{"compound": "Sc4Sb2N", "space_group": "#139", "system": "Mössbauer hyperfine parameters of 121Sb", "method": "DFT (r2SCAN)", "Sb isomer shift δ (vs. InSb) [mm/s]": 1.93, "signed quadrupole coupling constant (QCC) of Sb [mm/s]": 1.32, "electric field gradient Vzz at Sb [×10²¹ V/m²]": -3.02, "quadrupole asymmetry parameter for antimony": 0.00}